| Compound | Case | Theory | Remark | Hf 4f7/2 binding energy (referenced to the vacuum level of the adsorbate-free surface, calibrated to one measured line) [eV] |
|---|---|---|---|---|
| bare monoclinic HfO2(001) | surface Hf atom (bonded to 4 O, and to 2 F of the adsorbate; 0.8 Å below the adsorbate-free surface's top heavy atom) beside reacted BF3 (split into BF2 (on Hf and O) and F (on Hf)), coverage 0.95 per nm² | HSE06 ΔSCF on r2SCAN+rVV10 geometries | its lab check passed, but had no case like this; the surface is metastable, as it has a lower form; its calibration, in a metal, may not carry over; other products may be lower; less sure for a transition metal in a compound | 22.39 |